First-principles data

La₂MgP₂ [P4/mbm, #127] by r2SCAN meta-GGA → unscreened plasma energy of free electrons 1.67 eV, lowest plasmon 14.45 eV, sunlight absorbed by an opaque piece 59 %, daylight through a 10 nm film 32 %, width of hyperbolic range 0.00 eV, mean interband ε2 from 800 to 2500 nm 7.3
Ba₃Ga₂Si₄ [C2/m, #12] by r2SCAN meta-GGA → unscreened plasma energy of free electrons 3.37 eV, least unscreened plasma energy over polarisations 1.90 eV, lowest plasmon 11.56 eV, sunlight absorbed by an opaque piece 55 %, daylight through a 10 nm film 41 %, width of hyperbolic range 0.00 eV